{"compound": "B₃NiRh₃", "space_group": "R-3", "method": "DFT (r2SCAN)", "ρ × λ (worst axis) [×10⁻¹⁶ Ω m²]": 20.2}
{"compound": "Cr4AuGaC2", "space_group": "P-6m2", "method": "DFT (r2SCAN)", "ρ × λ (worst axis) [×10⁻¹⁶ Ω m²]": 90.5, "spin polarization P of the electric current [%]": 34}
{"compound": "MgPdPt₂", "space_group": "P4/mmm", "method": "DFT (r2SCAN)", "ρ × λ (worst axis) [×10⁻¹⁶ Ω m²]": 6.68}
{"compound": "Ga₄InNi", "space_group": "P2₁/m", "method": "DFT (r2SCAN)", "ρ × λ (worst axis) [×10⁻¹⁶ Ω m²]": 16.8}
{"compound": "Al₂Sr₃Zn₄", "space_group": "C2/m", "method": "DFT (r2SCAN)", "ρ × λ (worst axis) [×10⁻¹⁶ Ω m²]": 32.7}
{"compound": "BiMg₄Sn", "space_group": "C2/c", "method": "DFT (r2SCAN)", "ρ × λ (worst axis) [×10⁻¹⁶ Ω m²]": 27.4}
{"compound": "CaPd₂Zn₉", "space_group": "P6/mmm", "method": "DFT (r2SCAN)", "ρ × λ (worst axis) [×10⁻¹⁶ Ω m²]": 15.1}
{"compound": "AgAlNi₆", "space_group": "P4/mmm", "method": "DFT (r2SCAN)", "ρ × λ (worst axis) [×10⁻¹⁶ Ω m²]": 9.89, "spin polarization P of the electric current [%]": 39}
{"compound": "Ho₂RhSi₃", "space_group": "P6₃/mmc", "method": "DFT (r2SCAN)", "ρ × λ (worst axis) [×10⁻¹⁶ Ω m²]": 34.8}
{"compound": "BaGeMg₂Pt", "space_group": "I4mm", "method": "DFT (r2SCAN)", "ρ × λ (worst axis) [×10⁻¹⁶ Ω m²]": 27.7}
{"compound": "SrCa2LaCo", "space_group": "P4/mmm", "method": "DFT (r2SCAN)", "ρ × λ (worst axis) [×10⁻¹⁶ Ω m²]": 50.4, "spin polarization P of the electric current [%]": -9}
{"compound": "AgIrLa₂Zn₄", "space_group": "Amm2", "method": "DFT (r2SCAN)", "ρ × λ (worst axis) [×10⁻¹⁶ Ω m²]": 25.4}